Computed values

Q: What does DFT-PBEsol give for TiO₂ in its rutile form ((001) film at +2% biaxial strain, space group I-4, the ideal rutile cell's axes a ≤ b) (remark: the same calculation in r2SCAN+rVV10 missed its lab check; r2SCAN+rVV10 missed a lab check of how strain shifts anatase's soft mode; undoped rutile TiO2 comes out much too soft)?
A: The ω_soft (E ∥ a) is 109 cm^-1, the soft-mode frequency (E ∥ b) is 109 cm^-1, the frequency of the soft mode polarized along c is 111 cm^-1, the a-axis soft-mode contribution normalized to the a-axis ionic dielectric constant is 0.44, the soft-mode fraction of the ionic dielectric constant along b is 0.44 and the soft-mode share of the c-axis lattice permittivity is 0.40.

Task: estimate the r²SCAN+rVV10 result for a rutile TiO₂ supercell (16 formula units) containing 1 oxygen vacancy and 1 Ba substituting for Ti (lowest arrangement found, stress-free, space group P1, the ideal rutile cell's axes a ≤ b) (remark: this method missed its lab check; the rutile cell is partly reconstructed; the rutile cell can't hold a distortion that may lower it; the cell is polar, so this may be a frozen ferroelectric's response; undoped rutile TiO2 comes out much too soft).
Answer: ω_soft (E ∥ a) 164 cm^-1, soft-mode frequency (E ∥ b) 194 cm^-1, frequency of the soft mode polarized along c 211 cm^-1, a-axis soft-mode contribution normalized to the a-axis ionic dielectric constant 0.12, soft-mode fraction of the ionic dielectric constant along b 0.09 and soft-mode share of the c-axis lattice permittivity 0.09

Task: estimate the r²SCAN+rVV10 result for perovskite SrTiO₃ with 6 Sr replaced by La and 6 Ti by Al in a supercell of 8 formula units (one quasi-random cell, stress-free, space group Ama2, pseudocubic axes a ≤ b ≤ c) (remark: this method missed its lab check; omits the quantum motion that keeps real SrTiO3 non-polar).
Answer: ω_soft (E ∥ a) 167 cm^-1, soft-mode frequency (E ∥ b) 171 cm^-1, frequency of the soft mode polarized along c 171 cm^-1, a-axis soft-mode contribution normalized to the a-axis ionic dielectric constant 0.52, soft-mode fraction of the ionic dielectric constant along b 0.27 and soft-mode share of the c-axis lattice permittivity 0.27

Task: estimate the DFT-PBEsol result for a periodic (110) heterostructure of alternating B1-phase SrO and BaO layers (2 and 1 cation planes in turn, stress-free, space group Immm, pseudocubic axes a ≤ b) (remark: the same calculation in r2SCAN+rVV10 missed its lab check).
Answer: ω_soft (E ∥ a) 71 cm^-1, soft-mode frequency (E ∥ b) 71 cm^-1, frequency of the soft mode polarized along c 129 cm^-1, a-axis soft-mode contribution normalized to the a-axis ionic dielectric constant 0.29, soft-mode fraction of the ionic dielectric constant along b 0.29 and soft-mode share of the c-axis lattice permittivity 0.89

Q: What does DFT (LDA) give for a periodic (110) heterostructure of alternating B1-phase MgO and BeO layers (1 and 1 cation planes in turn, stress-free, space group P21, pseudocubic axes a ≤ b) (remark: the same calculation in r2SCAN+rVV10 missed its lab check; the rock-salt cell is probably only metastable)?
A: The ω_soft (E ∥ a) is 324 cm^-1, the soft-mode frequency (E ∥ b) is 235 cm^-1, the frequency of the soft mode polarized along c is 419 cm^-1, the a-axis soft-mode contribution normalized to the a-axis ionic dielectric constant is 0.16, the soft-mode fraction of the ionic dielectric constant along b is 0.12 and the soft-mode share of the c-axis lattice permittivity is 0.47.

Q: What does r²SCAN+rVV10 give for TiO₂ in its rutile form ((101) film strained 50% of the way to the lattice of WO2, space group P1, the ideal rutile cell's axes) (remark: this method missed its lab check; its symmetry isn't settled; r2SCAN+rVV10 missed a lab check of how strain shifts anatase's soft mode; undoped rutile TiO2 comes out much too soft)?
A: The ω_soft (E ∥ a) is 98 cm^-1, the soft-mode frequency (E ∥ b) is 84 cm^-1, the frequency of the soft mode polarized along c is 98 cm^-1, the a-axis soft-mode contribution normalized to the a-axis ionic dielectric constant is 0.27, the soft-mode fraction of the ionic dielectric constant along b is 0.16 and the soft-mode share of the c-axis lattice permittivity is 0.25.

Task: estimate the r²SCAN+rVV10 result for TiO₂ in its rutile form ((100) film strained 25% of the way to the lattice of IrO2, space group P42/mnm, the ideal rutile cell's axes) (remark: this method missed its lab check; functionals disagree on whether it's polar; its symmetry isn't settled; r2SCAN+rVV10 missed a lab check of how strain shifts anatase's soft mode; undoped rutile TiO2 comes out much too soft).
Answer: ω_soft (E ∥ a) 86 cm^-1, soft-mode frequency (E ∥ b) 86 cm^-1, frequency of the soft mode polarized along c 15 cm^-1, a-axis soft-mode contribution normalized to the a-axis ionic dielectric constant 0.99, soft-mode fraction of the ionic dielectric constant along b 0.99 and soft-mode share of the c-axis lattice permittivity 1

Q: What does r²SCAN+rVV10 give for yttrium- and tantalum-doped TiO₂ anatase (1 Y and 1 Ta in place of titanium in 8 formula units) (lowest arrangement found, stress-free, space group P1, the ideal anatase cell's axes a ≤ b) (remark: this method missed its lab check; the cell is polar, so this may be a frozen ferroelectric's response)?
A: The ω_soft (E ∥ a) is 137 cm^-1, the soft-mode frequency (E ∥ b) is 131 cm^-1, the frequency of the soft mode polarized along c is 270 cm^-1, the a-axis soft-mode contribution normalized to the a-axis ionic dielectric constant is 0.20, the soft-mode fraction of the ionic dielectric constant along b is 0.22 and the soft-mode share of the c-axis lattice permittivity is 0.20.